First-principles data

Calculations on Cd1 O1 S3 Zn3 [Amm2, #38] with GGA-PBEsol yield a highest Γ-point phonon frequency of the simulation cell of 409.0 cm^-1 and an alloy formation enthalpy from the Amm2 parent compounds CdZn3O4 and CdZn3S4 of 98.19 meV/atom.
With SevenNet-0 (machine-learned potential), we obtain for Al2 O5 Zr1 [Cmcm, #63] a highest Γ-point phonon frequency of the simulation cell of 824.3 cm^-1.
With PBE+D3, we obtain for K1 Na1 Te1 [F-43m, #216] (remark: doubtful) a highest Γ-point phonon frequency of the simulation cell of 216.8 cm^-1.
Calculations on Al1 N2 Sc1 [P4/mmm, #123] with GGA-PBEsol yield a highest Γ-point phonon frequency of the simulation cell of 632.6 cm^-1.